Calculations on N at a vacancy of Cu near Cu on Al's site in CuAl (space group C2/m) (replacing one 2d Al atom, cell with β = 125°) with LAK + defect scattering theory (remark: not checked against measurements; probably only metastable against splitting into two defects) yield an average residual resistivity per at.% over crystal directions, dilute limit of 25.9 μΩ cm per at.%.